Task: estimate the r²SCAN ΔSCF result for H(i)-B(Si) in β-N4Si3 (charge 0, atom: N with 1 H at 1.01 Å and 2 Si at 1.71 Å, 1.0 Å from the defect) (remark: such values missed their lab check).
Answer: N 1s XPS chemical shift vs. the equivalent site in the defect-free crystal 0.00 eV, N 1s BE shift referenced to the mean over N sites in the pristine host -0.31 eV, N 1s initial-state CLS vs. the equivalent site in defect-free bulk -0.21 eV and final-state contribution to the N 1s core-level shift relative to the same site in the perfect crystal 0.21 eV

Q: What does PBEsol ΔSCF on r²SCAN+rVV10 geometries give for an N atom (in C6H18N3Si; bonded to 2 C and Si, and to Zn of the surface) of reacted SiH(NMe2)3 (split into C6H18N3Si (on O and Zn) and H (on Ga)) on bare amorphous InGaZnO4 (coverage 0.86 per nm²) (remark: not checked against measurements; one small patch, and a learned potential made the glass; other products may be lower)?
A: The chemical shift ΔE_b of the N 1s core level relative to N with 2 C and one Si as bonded neighbours in an isolated HSi(NMe2)3 molecule is 1.41 eV.

Task: estimate the PBEsol ΔSCF on r²SCAN+rVV10 geometries result for an N atom (in a molecule with no bond to the surface; bonded to H and 2 C; donating an H bond to O) of intact adsorbed imidazole on amorphous SiO2 surface at a coverage of 4.1 Si-CH3 groups per nm² (adsorbate coverage of 0.69 per nm²) (remark: not checked against measurements; one small patch, and a learned potential made the glass).
Answer: core-level N 1s binding-energy shift (relative to N bonded to H and 2 C in gaseous imidazole) -1.70 eV

Q: What does HSE06 ΔSCF on r²SCAN geometries give for N(O)-Ga(In) in bixbyite In2O3 (space group Ia-3, No. 206) (charge -1, on the In site with 6 O at 2.18 Å, atom: N with 1 Ga at 1.98 Å and 3 In at 2.11 to 2.17 Å, part of the defect) (remark: such values missed their lab check)?
A: The N 1s core-level binding energy shift relative to substitutional N on the O site in charge state -1 is 0.01 eV.

Task: estimate the r²SCAN ΔSCF on r²SCAN+rVV10 geometries result for an N atom (bonded to H, C and N; donating an H bond to O) of intact adsorbed 1,2,4-triazole on hydroxylated monoclinic HfO2 (-111) facet with 2.3 terminal OH and 2.3 μ-OH groups per nm² (adsorbate coverage of 0.76 per nm²) (remark: not checked against measurements).
Answer: core-level N 1s binding-energy shift (relative to N bonded to H, C and N in gaseous triazole) -1.10 eV, initial-state part of the N 1s shift (relative to N bonded to H, C and N in gaseous triazole) 0.32 eV and final-state (screening) part of the N 1s shift (relative to N bonded to H, C and N in gaseous triazole) -1.42 eV

Task: estimate the r²SCAN ΔSCF on HSE06 geometries result for an N atom (bonded to 1 Si at 1.79 Å and 3 Ga at 1.96 to 2.00 Å; 0.7 Å into the GaN from the interface) in a stack of SiO2-on-GaN heterostructure with (1-100) substrate orientation (remark: atoms' shifts narrowly missed their lab check; one small model of the interface).
Answer: nitrogen 1s binding energy minus its average over the interior of the GaN 0.41 eV

Task: estimate the r²SCAN ΔSCF on r²SCAN+rVV10 geometries result for an N atom (in C2H6N; bonded to 2 C, and to Si of the surface) of reacted Sn(NMe2)4 (split into C6H18N3Sn (on Co and Si) and C2H6N (on Si)) on clean Si-Co-Si trilayer-terminated CoSi2(111) (adsorbate coverage of 0.91 per nm²) (remark: not checked against measurements; other products may be lower).
Answer: N 1s core-electron binding energy shift (ΔCEBE) relative to N attached to 2 C and one Sn in gaseous TDMASn, corrected by adding the work function of the surface without adsorbates -0.15 eV, initial-state ΔBE of N 1s (reference: N bonded to 2 C and Sn in Sn(NMe2)4 vapor, work function of the adsorbate-free surface added) 1.96 eV and final-state (screening) part of the N 1s shift (relative to N bonded to 2 C and Sn in gaseous Sn(NMe2)4, after adding the adsorbate-free surface's work function) -2.11 eV

Q: What does HSE06 ΔSCF on r²SCAN geometries give for N on Ga's site in wurtzite GaN (space group P63mc) (charge 0, atom: N with 3 N at 1.55 Å, part of the defect) (remark: such values missed their lab check)?
A: The N 1s BE shift vs. pristine crystal is 3.79 eV.

Task: estimate the r²SCAN ΔSCF on r²SCAN+rVV10 geometries result for an N atom (bonded to 3 C) of intact adsorbed NEt3 on Ru(0001) with one hcp-bound O atom per four top-layer Ru atoms (2×2 periodicity) (adsorbate coverage of 0.99 per nm²) (remark: not checked against measurements).
Answer: core-level N 1s binding-energy shift (relative to N bonded to 3 C in gaseous NEt3, after adding the adsorbate-free surface's work function) -0.29 eV, initial-state part of the N 1s shift (relative to N bonded to 3 C in gaseous NEt3, after adding the adsorbate-free surface's work function) 2.10 eV and final-state (screening) part of the N 1s shift (relative to N bonded to 3 C in gaseous NEt3, after adding the adsorbate-free surface's work function) -2.39 eV

Q: What does PBEsol ΔSCF on HSE06 geometries give for an N atom (bonded to 1 H at 1.02 Å and 3 Ga at 1.96 to 1.98 Å; 1.0 Å into the Al0.25Ga0.75N from the interface at the N face (000-1) of Al0.25Ga0.75N) in a stack of Al2O3-on-Al0.25Ga0.75N heterostructure with (0001) substrate orientation (remark: atoms' shifts narrowly missed their lab check; one small model of the interface; the glass has partly ordered)?
A: The nitrogen 1s binding energy minus its average over the interior of the Al0.25Ga0.75N is 0.94 eV, the initial-state contribution to the N 1s core-level shift relative to the mean line inside the Al0.25Ga0.75N is 0.54 eV and the core-hole screening contribution to the N 1s shift with respect to the average line in the interior of the Al0.25Ga0.75N is 0.40 eV.

Task: estimate the HSE06 ΔSCF on r²SCAN+rVV10 geometries result for an N atom (bonded to 3 H, and to Al of the surface) of intact adsorbed NH3 on non-crystalline Al2O3 carrying 7.2 OH per nm² of surface (adsorbate coverage of 0.90 per nm²) (remark: not checked against measurements; one small patch, and a learned potential made the glass; the surface is metastable, as it has a lower form).
Answer: ΔBE(N 1s) vs. gas-phase NH3 (reference N bonded to 3 H) 1.26 eV

Task: estimate the PBEsol ΔSCF on HSE06 geometries result for an N atom (bonded to 4 Ga at 1.94 to 1.99 Å; 1.3 Å into the Al0.25Ga0.75N from the interface at the metal face (0001) of Al0.25Ga0.75N) in a stack of SiO2/Al0.25Ga0.75N (polar faces) (remark: atoms' shifts narrowly missed their lab check; one small model of the interface).
Answer: nitrogen 1s binding energy minus its average over the interior of the Al0.25Ga0.75N -0.06 eV, initial-state contribution to the N 1s core-level shift relative to the mean line inside the Al0.25Ga0.75N -0.03 eV and core-hole screening contribution to the N 1s shift with respect to the average line in the interior of the Al0.25Ga0.75N -0.03 eV

Task: estimate the HSE06 ΔSCF result for an N atom (bonded to 3 Ga at 1.94 to 1.98 Å and 1 Al at 1.99 Å; 2.4 Å from the defect's centre; 0.7 Å into the GaN from the interface at the N face (000-1) of GaN) at interstitial H (charge -1; 2.2 Å into the GaN from the interface at the N face (000-1) of GaN) in a stack of Al2O3-on-GaN heterostructure with (0001) substrate orientation (remark: atoms' shifts narrowly missed their lab check; one small model of the interface; the glass has partly ordered).
Answer: ΔE_B(N 1s) with respect to the mean E_B inside the GaN without the defect -0.98 eV

Q: What does PBEsol ΔSCF on r²SCAN+rVV10 geometries give for an N atom (bonded to 3 Si of the surface) of reacted NF3 (split into N (on Si) and 3 × F (on Si)) on Si(100)-(2×1), with one OH and one H on each dimer, and every OH on the same side of the row (coverage 0.85 per nm²) (remark: not checked against measurements; other products may be lower)?
A: The ΔBE(N 1s) vs. gas-phase NF3 (reference N bonded to 3 F) is -12.53 eV.

Task: estimate the PBEsol ΔSCF on r²SCAN+rVV10 geometries result for an N atom (bonded to 2 N, and to 2 Mo of the surface) of intact adsorbed benzotriazole on 0.5 ML O(3-fold hollow)/Mo(110)-(2×1) (adsorbate coverage of 0.89 per nm²) (remark: not checked against measurements).
Answer: core-level N 1s binding-energy shift (relative to N bonded to 2 N in gaseous benzotriazole, after adding the adsorbate-free surface's work function) -0.82 eV

Q: What does PBEsol ΔSCF on r²SCAN+rVV10 geometries give for an N atom (bonded to 3 W of the surface) of reacted NF3 (split into N (on W) and 3 × F (on W)) on clean W(110) surface (adsorbate coverage of 0.88 per nm²) (remark: not checked against measurements; other products may be lower)?
A: The XPS chemical shift of N 1s vs. N bonded to 3 F in NF3(g) (adsorbate-free surface work function added) is -12.63 eV.

Q: What does RPBE ΔSCF on r²SCAN+rVV10 geometries give for an N atom (bonded to H and 2 Si, and to Ta of the surface) of intact adsorbed SiMe3(NHSiMe3) on clean (100) facet of the cubic polymorph of TaN (distorted structure) (adsorbate coverage of 0.65 per nm²) (remark: not checked against measurements; the thin slab distorts; the surface is metastable, as it has a lower form; the slab is probably too thin, so it may be 0.4 eV off; at best metastable, as a reacted form is lower; the hole is probably overscreened in this small cell)?
A: The core-level N 1s binding-energy shift (relative to N bonded to H and 2 Si in gaseous SiMe3(NHSiMe3), after adding the adsorbate-free surface's work function) is -0.14 eV.

Q: What does HSE06 ΔSCF on r²SCAN geometries give for S(N) in c-BN (charge +1, atom: N with 4 B at 1.53 to 1.58 Å, 2.6 Å from the defect) (remark: such values missed their lab check)?
A: The N 1s BE shift vs. pristine crystal is 0.79 eV.

Task: estimate the HSE06 ΔSCF on r²SCAN geometries result for N on C's site next to O on C's site in 4H-SiC (space group P63mc) (4H polytype, charge +1, on the C site with 4 Si at 1.89 Å, atom: N with 3 Si at 1.81 to 1.82 Å, part of the defect) (remark: such values missed their lab check).
Answer: N 1s core-level binding energy shift relative to substitutional N on the C site in charge state +1 -1.30 eV

Task: estimate the r²SCAN ΔSCF on r²SCAN+rVV10 geometries result for an N atom (in C2CoNO3; bonded to O and Co) of reacted Co(CO)3(NO) (split into C2CoNO3 (on Rh) and CO (on Rh)) on bare Rh(111) (coverage 1.01 per nm²) (remark: not checked against measurements; other products may be lower).
Answer: N 1s core-electron binding energy shift (ΔCEBE) from the N with bonded neighbours O and Co in Co(CO)3(NO) vapour, once the pre-adsorption work function is added to the surface value -3.24 eV, initial-state part of the N 1s shift (relative to N bonded to O and Co in gaseous Co(CO)3(NO), after adding the adsorbate-free surface's work function) -0.09 eV and final-state (screening) part of the N 1s shift (relative to N bonded to O and Co in gaseous Co(CO)3(NO), after adding the adsorbate-free surface's work function) -3.15 eV

Task: estimate the PBEsol ΔSCF on r²SCAN+rVV10 geometries result for an N atom (bonded to 2 C and Si, and to Cu of the surface; one of 2 alike) of intact adsorbed SiMe2(NMe2)2 on bare Cu(111) (coverage 1.14 per nm²) (remark: not checked against measurements; the hole is probably overscreened in this small cell).
Answer: work-function-corrected N 1s BE shift (adsorbate-free surface Φ added) relative to N bonded to 2 C and Si in gas-phase Me2Si(NMe2)2 0.57 eV

Task: estimate the RPBE ΔSCF on r²SCAN+rVV10 geometries result for an N atom (bonded to 2 C, and to Ti of the surface) of intact adsorbed imidazole on bare, unpassivated (100) TiN (adsorbate coverage of 0.86 per nm²) (remark: not checked against measurements; the hole is probably overscreened in this small cell).
Answer: core-level N 1s binding-energy shift (relative to N bonded to 2 C in gaseous imidazole, after adding the adsorbate-free surface's work function) -1.80 eV

Task: estimate the r²SCAN ΔSCF result for Mg on Al's site next to O on N's site in wurtzite AlN (space group P63mc) (charge 0, atom: N with 3 Al at 1.84 to 1.85 Å and 1 Mg at 2.00 Å, 2.0 Å from the defect) (remark: such values missed their lab check).
Answer: N 1s BE shift vs. pristine crystal -0.68 eV, initial-state term of ΔE_B(N 1s) (defective minus perfect crystal) -0.68 eV and ΔE_B(N 1s) due to final-state effects (vs. the pristine host) 0.00 eV

Q: What does HSE06 ΔSCF give for an N atom (bonded to 3 Si at 1.70 to 1.79 Å; 3.3 Å from the defect's centre; 3.7 Å into the amorphous Si3N4 from the interface) at an N vacancy (charge 0; spin moment 1 μB; 5.8 Å into the amorphous Si3N4 from the interface) in a stack of layer of SiO2 on top of Si3N4 (remark: atoms' shifts narrowly missed their lab check; one small model of the interface; the mean of any spin-split line; atoms move off their sites)?
A: The ΔBE (N 1s, same atom, with defect minus without) is -0.27 eV.

Task: estimate the r²SCAN ΔSCF on HSE06 geometries result for an N atom (bonded to 1 Si at 1.94 Å and 3 Ga at 1.97 to 2.13 Å; 1.9 Å from the defect's centre; 0.6 Å into the Al0.25Ga0.75N from the interface at the N face (000-1) of Al0.25Ga0.75N) at a Si dangling bond (backed by three N) (charge +1; 0.6 Å into the amorphous Si3N4 from the interface at the N face (000-1) of Al0.25Ga0.75N) in a stack of Si3N4 on the polar faces of Al0.25Ga0.75N (remark: atoms' shifts narrowly missed their lab check; one small model of the interface).
Answer: ΔE_B(N 1s) with respect to the mean E_B inside the Al0.25Ga0.75N without the defect 1.02 eV

Task: estimate the PBEsol ΔSCF on HSE06 geometries result for an N atom (bonded to 1 Al at 1.90 Å and 3 Ga at 1.95 Å; 0.9 Å into the GaN from the interface at the N face (000-1) of GaN) in a stack of pseudomorphic Al0.5Ga0.5N on GaN(0001) (remark: atoms' shifts narrowly missed their lab check; one small model of the interface; the alloy is an ordered stand-in).
Answer: nitrogen 1s binding energy minus its average over the interior of the GaN -0.18 eV, initial-state contribution to the N 1s core-level shift relative to the mean line inside the GaN -0.31 eV and core-hole screening contribution to the N 1s shift with respect to the average line in the interior of the GaN 0.13 eV

Q: What does HSE06 ΔSCF on r²SCAN+rVV10 geometries give for an N atom (in C6H19N2Si, which has no bond to the surface; bonded to H, 2 C and Si; donating an H bond to O) of reacted SiMe2(NMe2)2 (turned into C6H19N2Si (with H from the slab, with no bond to the surface)) on hydroxylated (001) face of anatase-phase TiO2 bearing 4.7 terminal OH groups per square nanometer (adsorbate coverage of 0.78 per nm²) (remark: not checked against measurements; the real surface's full reconstruction is left out; other products may be lower)?
A: The N 1s BE shift referenced to N attached to 2 C and one Si in BDMADMS vapor is 2.75 eV.

Q: What does PBEsol ΔSCF on r²SCAN geometries give for Cl on O's site next to N on O's site in monoclinic ZrO2 (space group P21/c) (charge 0, on the O site with 3 Zr at 2.05 to 2.16 Å and the O site with 4 Zr at 2.15 to 2.27 Å, atom: N with 4 Zr at 2.12 to 2.21 Å and 4 O at 2.56 to 2.72 Å, part of the defect) (remark: such values missed their lab check)?
A: The N 1s core-level binding energy shift relative to substitutional N on the O site in charge state -1 is 0.24 eV.

Q: What does HSE06 ΔSCF on r²SCAN+rVV10 geometries give for an N atom (in C6H18HfN3; bonded to 2 C and Hf; one of 2 alike) of the adsorbed product of the step O-H* + Hf(NMe2)4 → O-Hf(NMe2)3* + HNMe2 on hydroxylated β-Ga2O3(010), with 5.8 terminal OH and 5.8 bridging OH per nm² (coverage 0.73 per nm²) (remark: not checked against measurements; the product may have lower forms)?
A: The N 1s BE shift from N attached to 2 C and one Hf in TDMAHf vapor is -0.90 eV.

Task: estimate the PBEsol ΔSCF on HSE06 geometries result for an N atom (bonded to 1 H at 1.02 Å and 3 Si at 1.79 to 1.88 Å; bonded to the added H; 2.0 Å into the amorphous Si3N4 from the interface) at interstitial H (charge +1; 1.5 Å into the amorphous Si3N4 from the interface) in a stack of Si3N4/Si(001) (remark: atoms' shifts narrowly missed their lab check; one small model of the interface).
Answer: ΔBE (N 1s, same atom, with defect minus without) 2.62 eV, N 1s binding-energy shift excluding final-state screening, vs. the same atom with no defect 2.44 eV and final-state term of ΔE_B(N 1s) relative to the same atom in the defect-free model 0.18 eV